First-principles data

## 4H-carborundum, defect pair of a carbon interstitial and interstitial oxygen (C_i–O_i), 4H polytype, charge -1, spin 1/2, about Cs symmetry, nucleus: C with 4 Si at 1.83 to 1.94 Å, 3.13 Å from the atom with the most spin, mean of 2 alike
PBEsol on HSE06 geometries results
¹³C Fermi contact term a: 26.8 MHz
dipolar ¹³C hyperfine coupling constant T (A∥ = a_iso + 2T): 2.57 MHz
∫(ρ↑ − ρ↓) dV over the atom's Voronoi cell: 0.025 electrons